Simulation summary

Cr solute at the Σ5(210)[001] STGB in bcc Mo, one impurity atom per 0.89 nm² by RPBE (remark: the same calculation in r2SCAN missed its lab check) => segregation energy from a substitutional site in bulk Mo (negative if bound) (most stable site) -0.45 eV